| Formula | System | Theory | Remark | Isotropic part of the ¹¹⁵In hyperfine tensor [MHz] | ¹¹⁵In A-tensor principal value (smallest by absolute value) [MHz] | Principal ¹¹⁵In hyperfine coupling constant of intermediate magnitude [MHz] | A<sub>max</sub>(¹¹⁵In) (hyperfine principal value of largest magnitude) [MHz] |
|---|---|---|---|---|---|---|---|
| amorphous multicomponent oxide with In, Ga and Zn cations in a mole ratio of 2:3:1 | In atom (neighbours O at 2.07, 2.09, 2.14, 2.15 and 2.46 Å; nearest metal In at 3.27 Å; 4.1 Å from the defect) at an O vacancy with one H 3.0 Å away (charge 0; as H on metal; the missing O was bonded to 2 Ga and 1 Zn; the metals nearest to the vacant site are Zn at 2.1 Å, In at 2.1 Å, In at 2.5 Å, Ga at 3.2 Å and Ga at 3.6 Å) | HSE06 on r²SCAN geometries | not checked against measurements; a learned potential made the glass; this method's Ga and In couplings were 30 to 70% too small in two measured radicals; the isotropic part lacks core polarization; this form is never the stable one in HSE06 | 84.1 | 83.4 | 83.5 | 85.2 |
| amorphous multicomponent oxide with In, Ga and Zn cations in a mole ratio of 2:1:1 | In atom (neighbours O at 2.09, 2.11, 2.16 and 2.28 Å; nearest metal Ga at 2.81 Å; 3.17 Å from the defect) with the most spin in its sphere at an O vacancy (charge +1; the missing O was bonded to 2 In, 1 Ga and 1 Zn; nearest metals Ga at 2.2 Å, Zn at 2.2 Å, In at 2.4 Å, In at 2.7 Å and In at 3.2 Å) | DFT-r2SCAN | not checked against measurements; a learned potential made the glass; this method's Ga and In couplings were 30 to 70% too small in two measured radicals; the isotropic part lacks core polarization; this form is never the stable one in HSE06 | 3779 | 3701 | 3706 | 3928 |